Simulation summary

Crystal & Symmetry & Case & Functional & Result \\
\hline
Zr2InN & P63/mmc & -1% uniaxial strain along [0001] & CHGNet 0.3.0 (machine-learned potential) & total energy per atom referenced to zero strain 0.406 meV atom⁻¹; σ (uniaxial, tension positive) -0.762 GPa \\
MoTe2 & - & sheet, +1.6% biaxial strain in its plane & PET-OMAD-S (machine-learned potential) & total energy per atom referenced to zero strain 5.501 meV atom⁻¹; mean in-plane stress (σ$_{xx}$ + σ$_{yy}$)/2 (negative in compression) 1.470 N/m \\